Computed values

According to r2SCAN+rVV10//rev-vdW-DF2, WOI₃ in Pnnm (remark: not checked against measurements; open d shells are described poorly without a U) has a harmonic-phonon ΔHf at 298 K relative to W(s), O₂(g) at 1 bar and I2(g) at 1 bar of -0.994 eV atom⁻¹.
According to r2SCAN, Co at the (21-31) twin boundary in hcp Ru (substituting for Ru 1.3 Å from the boundary plane, one solute atom per 0.93 nm²) (remark: this method missed its lab check) has an energy change on moving the solute from a substitutional site in bulk Ru to the segregation site of -0.51 eV.
According to r2SCAN+rVV10, Pca21-phase Hf₀.₅Zr₀.₅O₂ doped with 6.25% La and 3.12% Ge (cation-site basis) and containing 1.56% compensating O vacancies (O-site basis) (stress-free, one quasi-random Zr15Hf14La2GeO63 cell, uniform polarization reversal with the polar and spacer layers swapping roles) (remark: includes an atom's hop to another site) has an average displacement of the anions with respect to the cations of 0.542 Å and a path-averaged effective charge of an anion of -1.96 e.
At the RPBE level, N2H4 adsorbed on Mo(110), with half a layer of O in threefold hollows (2×1) (coverage 0.89 per nm², intact) (remark: not checked against measurements) shows an E_ads (negative for stable adsorption) of -0.64 eV.
According to r2SCAN+rVV10, Ag(111) under 3% of biaxial compression has a surface d-band centre of Ag, referenced to the Fermi energy of -4.57 eV.
At the RPBE//rev-vdW-DF2 level, SiCl₃CH₃* → CH₃* + SiCl₃* on Si-terminated tetragonal WSi₂(112) (remark: not checked against measurements) shows an energy change of the surface reaction, each species adsorbed on its own of -1.08 eV.
According to B2GP-PLYP-D3(BJ)//ωB97X-D3(BJ), the gas-phase dissociative ionization e⁻ + SbClBr2 → SbClBr + Br⁺ + 2 e⁻ (remark: not checked against measurements) has a thermochemical threshold at 0 K of 14.44 eV.
At the rev-vdW-DF2 level, the reaction SiH2Cl2* → SiHCl2* + H* on Si-terminated CoSi2(111) precovered with 6.3 CH2CHCH2 per nm² (1.12 nm² cell) (remark: this method missed its lab check on clean surfaces' barriers; the surface itself rearranges; an adsorbed state may be short-lived; the search may have missed a lower arrangement of the layer; the barrier may be too low, as DFT didn't follow the whole path; a lower path may have been missed) shows an Ea of the reverse step, with the products adsorbed apart as the reference of 0.69 eV.
According to ωB97M-V//ωB97X-D3(BJ), the gas-phase dissociation NbO(NH2)2⁺ → NbO(NH2) + NH2⁺ (remark: not checked against measurements) has a dissociation energy (T = 0 K) of 8.60 eV.
At the optB88-vdW//r2SCAN+rVV10 level, the reaction W(CO)6 → W(CO)5* + CO on amorphous Si₃N₄ film surface with NH₂ and NH site densities of 4.3 and 4.3 nm⁻², respectively (1.16 nm² cell) (remark: r2SCAN+rVV10 missed its lab check on barriers; its edge-sharing tetrahedra may be unusually reactive; one patch of a glass that a learned potential made; the slab has a lower form) shows an Ea from the adsorbed state of 1.25 eV and a ΔE‡ relative to the separated reactants of 0.57 eV.
According to r2SCAN on r2SCAN+rVV10 geometries, Br-doped 2H-WS₂ (P63/mmc) with 1.56% of S sites substituted (5.7×10²⁰ cm⁻³) (bulk layered crystal, periodic array of neutral dopants, at the undoped r2SCAN+rVV10 lattice, no spin-orbit coupling) (remark: not checked against measurements) has a shift ΔE of the lowest CBM-derived majority-spin level upon doping of -0.164 eV, a spectral weight of the lowest majority-spin level of the split conduction band minimum of 29 %, an energy change from undoped to doped crystal for the second-lowest majority-spin sublevel of the conduction band minimum of -0.066 eV and a spectral weight of the second-lowest level into which the conduction band edge splits (majority spin) of 55 %.
At the r2SCAN with HSE06 band edges level, Wᵢ in monoclinic ZrO₂ (in the growth that favours it most, with chemical potentials relative to the elements of 0 eV for W) (remark: a lower state may be missing; not checked against measurements) shows a formation energy (charge +3, Fermi level at VBM) of -4.30 eV, a formation energy (charge +2, Fermi level at VBM) of -1.17 eV, a formation energy (charge +1, Fermi level at VBM) of 2.45 eV, a formation energy (charge 0, Fermi level at VBM) of 6.58 eV and an E_form (EF at midgap) of 3.51 eV.
At the rev-vdW-DF2//r2SCAN+rVV10 level, the reaction O-[C6H15Si]* + HfCp(NMe2)3 → O-Hf(C5H5)(NMe2)2* + [C6H15Si]NMe2 (HfCp(NMe2)3 = (cyclopentadienyl)tris(dimethylamido)hafnium) at a full inhibitor layer of butyl(dimethylamino)dimethylsilane (bound by SiMe2(nBu)(NMe2) + H* → SiC6H15* + C2H7N; 2.1 per nm²) on amorphous SiO₂ surface with an OH density of 4.1 nm⁻² (1.45 nm² cell) (remark: not checked against measurements; a higher saddle may lie on the way; from a constrained structure, not a true saddle; one patch of a glass that a learned potential made; the slab has a lower form) shows a ΔE‡ relative to the separated reactants of 2.44 eV and an Ea from the adsorbed state of 3.15 eV.
According to ωB97M-V//ωB97X-D3(BJ), Rh(CO)₃(NO)(g) dissociating to Rh(CO)₂(NO)(g) and CO(g) (remark: not checked against measurements) has a bond strength (BDE, 0 K) of 0.80 eV.
According to HSE06 ΔSCF on r2SCAN geometries, an O atom (neighbours Ga at 1.84 Å (which has 4 O), In at 2.10 Å (4 O), In at 2.15 Å (6 O); 2.65 Å from the defect) at an O vacancy (charge 0; the missing O was bonded to 1 In, 1 Ga and 2 Zn; nearest metals Zn at 2.1 Å, Ga at 2.2 Å, In at 2.3 Å, Zn at 2.4 Å and Zn at 3.0 Å) in amorphous InGaZnO4 of low density (4.75 g/cm³) (remark: not checked against measurements; a learned potential made the glass) has a ΔBE(O 1s) relative to the O mean in the defect-free film of 0.10 eV.
At the HSE06 ΔSCF level, an O atom (bonded to 2 Ge at 1.75 Å with an angle of 132°; 3.6 Å from the defect's centre; 1.0 Å into the Ge from the interface) at a Ge dangling bond (backed by two O and one Ge) (charge -1; 1.5 Å into the amorphous GeO2 from the interface) in a stack of model 2 of the GeO₂/Ge(001) interface (remark: atoms' shifts narrowly missed their lab check; one small model of the interface; includes this model's interface dipole) shows a ΔBE(O 1s) vs. the interior mean of defect-free amorphous GeO₂ of -1.58 eV.
At the r2SCAN+rVV10 level, HOAc on a clean AlN(10-10) surface (coverage 1.08 per nm², intact) (remark: at best metastable, as a reacted form is lower in r2SCAN+rVV10) shows a minimum O-Al distance between adsorbate O and surface Al of 1.76 Å, a minimum C-N distance between adsorbate C and surface N of 1.53 Å, a d_min(H···N) for O-H···N hydrogen bonds donated by the adsorbate of 1.86 Å, a largest adsorption-induced change in C-O bond length of 0.209 Å, a largest Δr(C–C) upon adsorption of 0.021 Å and a largest adsorption-induced change in O-H bond length of 0.018 Å.
At the ωB97X-D3(BJ) level, gaseous Nb(OMe)2⁻ (triplet, anion of: dimethoxoniobium) shows a r(Nb-O) (center to ligand) of 1.914 Å and an O-Nb-O bond angle of 180 deg.
According to r2SCAN-D4//ωB97X-D3(BJ), electron-impact cracking of CH₂CN gas to CN⁺ + CH₂ + 2e⁻ (parent molecule: cyanomethyl radical) (remark: not checked against measurements) has a thermochemical threshold at 0 K of 19.81 eV.
At the ωB97M-V without VV10//ωB97X-D3(BJ) level, gaseous NbF4 (name: niobium tetrafluoride) (remark: not checked against measurements) shows a static electronic polarizability (αxx + αyy + αzz)/3 of 5.65 Å^3.
According to transition-state theory on HSE06-D3(BJ)//r2SCAN+rVV10, the ligand transfer Cl* + HCOOH → HCOO* + HCl, which hands HCOO to a top Ni atom (originally bonded to 5 Cl) on NiCl₂(10-14) facet (1.44 nm² cell) (remark: r2SCAN+rVV10 missed its lab check on barriers; a lower path may exist; the products lie above the transition state) has a log10 of the reaction rate per free site (s⁻¹) from the gas at 1 Torr and 150 °C of -2.4, a log10 of the reaction rate per free site (s⁻¹) from the gas at 1 Torr and 250 °C of -1.7, a log10 of the reaction rate per free site (s⁻¹) from the gas at 1 Torr and 350 °C of -1.3, a lg(k/s⁻¹) at 150 °C, reactant already adsorbed of -0.4, a lg(k/s⁻¹) at 250 °C, reactant already adsorbed of 2.1 and a lg(k/s⁻¹) at 350 °C, reactant already adsorbed of 3.8.
At the r2SCAN with HSE06 band edges level, Pdᵢ in C in Fd-3m (remark: a lower state may be missing; not converged with the cell's size; such peaks were too low in GaN) shows a luminescence peak if a centre of charge -1 captures a hole radiatively of 3.08 eV.
At the r2SCAN+rVV10 level, N on S's site in free-standing monolayer 1T-SnS2 (remark: the same atoms are lower as another defect; such values missed their lab check) shows a (+2/+1) CTL above the VBM of -0.11 eV, a (+2/+1) CTL below the CBM of 2.06 eV, a vacuum-referenced (+2/+1) charge transition level of -7.22 eV, a (+1/0) CTL above the VBM of -0.14 eV, a (+1/0) CTL below the CBM of 2.09 eV and a vacuum-referenced (+1/0) charge transition level of -7.25 eV.
According to HISS, F at an interstitial site in amorphous In-Ga-Zn oxide (In:Ga:Zn = 1:4:1 at. ratio) (at a site where it rests at charge -1 as a fluoride ion, with F bonded to Ga at 1.95 Å, In at 2.33 Å, In at 2.38 Å, Fermi level at the conduction band minimum, against ½F2) (remark: a learned potential made the glass; not checked against measurements; one site in one model) has an energy required to form the defect in charge state -1 of -4.34 eV.
According to PBE0-D3(BJ)/SMD//B3LYP-D4, the aqueous cleavage of the Si-H bond of Si(OH)-H on an edge of a ten-atom cage cut from silicon and capped with H, as on a (100) face (a cluster model of silicon) by OH⁻ (3 further explicit waters, etchant at 1 mol/L, associative path) (remark: this method missed its lab check; the change with temperature is unreliable) has a log10 of the per-bond transition state theory rate in s⁻¹ at 80 °C in 1 M etchant of 2.0.
According to B2GP-PLYP-D3(BJ)//ωB97X-D3(BJ), the gas-phase dissociative ionization e⁻ + Mo(NtBu)2Cl → Mo(NtBu)Cl⁺ + NtBu + 2 e⁻ (remark: not checked against measurements; spin-contaminated) has a thermochemical threshold at 0 K of 12.19 eV.
According to rev-vdW-DF2, Al(N(CH3)2)2Cp adsorbed on Al-terminated Al3Ta(110) has a nearest-neighbor distance from adsorbate Al to surface Al of 2.72 Å, a nearest surface Ta distance from adsorbate Al of 2.84 Å, a nearest surface Al distance from adsorbate N of 2.04 Å, an internal Al-N bond length of the adsorbate of 2.00 Å, a longest carbon-nitrogen bond length in the adsorbate of 1.48 Å and an internal Al-C bond length of the adsorbate of 2.17 Å.
At the DD-r2SCAN level, Auᵢ in Si (net spin 0 μB at charge +1 and 1 μB at charge 0) (remark: one charge is never the lowest (negative U); one vibration describes it poorly; such values missed their lab check) shows a mean number of phonons emitted (Huang–Rhys factor) on relaxing in charge state +1 from the charge 0 geometry of 31, an effective phonon frequency ħΩ for charge state +1 in the +1/0 configuration coordinate diagram of 6 meV and an effective phonon frequency ħΩ for charge state 0 in the +1/0 configuration coordinate diagram of 8 meV.
According to DD-r2SCAN, Cl_C in 4H-SiC (on the hexagonal site of C, net spin 0 μB at charge +1 and 1 μB at charge 0) (remark: the spin is unsure; a lower electronic state was found; such values missed their lab check) has a reorganisation energy λ for q = +1, starting at the q = 0 equilibrium geometry of 0.78 eV, a mean number of phonons emitted (Huang–Rhys factor) on relaxing in charge state +1 from the charge 0 geometry of 14, an effective phonon frequency ħΩ for charge state +1 in the +1/0 configuration coordinate diagram of 53 meV, a reorganisation energy λ for q = 0, starting at the q = +1 equilibrium geometry of 0.66 eV, a mean number of phonons emitted (Huang–Rhys factor) on relaxing in charge state 0 from the charge +1 geometry of 12 and an effective phonon frequency ħΩ for charge state 0 in the +1/0 configuration coordinate diagram of 50 meV.
At the dielectric-dependent range-separated hybrid r2SCAN level, Si_Sn point defect in suspended monolayer 1T-SnSe₂ (remark: the defect holds the carrier little better than the perfect sheet does; one charge is never the lowest in HSE06 (negative U); such values missed their lab check) shows a (+1/0) CTL above the VBM of 0.16 eV, a (+1/0) CTL below the CBM of 2.20 eV and a vacuum-referenced (+1/0) charge transition level of -6.89 eV.
According to r2SCAN, a Zn atom (neighbours O at 1.90, 1.92 and 2.00 Å; H at 1.76 Å; nearest metal Zn at 3.13 Å; 1.76 Å from the defect) at an O vacancy holding one H (charge +1; as H on metal; the missing O was bonded to 3 In and 1 Zn; nearest metals Zn at 2.2 Å, In at 2.2 Å, In at 2.3 Å, In at 2.3 Å and Zn at 3.4 Å) in amorphous ternary oxide containing indium and zinc in a mole ratio of 2 to 1 (remark: such values missed their lab check; a learned potential made the glass; the sign means little, as η is near 1) has a C_Q (e²qQ/h) of ⁶⁷Zn of 21.4 MHz and a quadrupole asymmetry parameter η of 0.94.
At the B3LYP-D4/C-PCM level, the intermediate in the aqueous cleavage of the Zr-N bond of Zr(OH)3-NH2 (a cluster model of the oxidised surface of a nitride of Zr) by HCl (3 further explicit waters, etchant at 1 mol/L, its parts already together, a path on which the metal first binds the new group; at this point: with the bond whole and a new group other than water on the metal) shows a Zr–N_LG distance (LG: leaving group) of 2.394 Å, an internuclear separation R(Zr–Cl) of the new bond of 2.579 Å and an entering group–reaction centre–leaving group bond angle of 81 deg.